First-principles data

r2SCAN predicts that an In atom (bonded to 5 O; 3.04 Å from the defect) at an O vacancy holding one H (charge +1; as H on metal; the missing O was bonded to 1 In, 1 Ga and 2 Zn; nearest metals Ga at 2.0 Å, Zn at 2.2 Å, Zn at 2.4 Å, In at 3.0 Å and Ga at 3.1 Å) in InGaZnO₄ in the amorphous phase (remark: not checked against measurements; a learned potential made the glass; without the cell's charged background, about 0.2 eV higher per unit of positive charge; with the core hole its sign may differ) has an initial-state In 1s binding-energy shift (relative to its element's mean in the defect-free film) of -0.08 eV and an initial-state In 1s binding-energy shift (relative to the same atom without the defect) of 0.26 eV. r2SCAN predicts that an In atom (bonded to 5 O; 3.90 Å from the defect) at interstitial H (charge -1; as a hydroxyl; nearest metals Zn at 2.4 Å, Zn at 2.5 Å, Ga at 2.5 Å, Zn at 2.8 Å and In at 3.1 Å) in amorphous 1:3:2 indium-gallium-zinc oxide (remark: not checked against measurements; a learned potential made the glass; metals trap two of the electrons, and in HSE06 such forms are almost never as stable as charge +1; includes a lasting rearrangement of the glass; without the cell's charged background, about 0.2 eV higher per unit of positive charge; with the core hole its sign may differ) has an initial-state In 1s binding-energy shift (relative to its element's mean in the defect-free film) of -0.07 eV and an initial-state In 1s binding-energy shift (relative to the same atom without the defect) of 0.04 eV.